Calculated properties

r²SCAN+rVV10 run on S1 Sn1 (P1), nonmagnetic calculation finished: density = 5.02 g/cc, cohesive energy (E_coh) = 3.78 eV atom⁻¹ [experiment: S1 Sn1 (Pnma): density 5.08 g/cm³ (288 to 298 K), cohesive energy 682 kJ/mol (heats of formation)]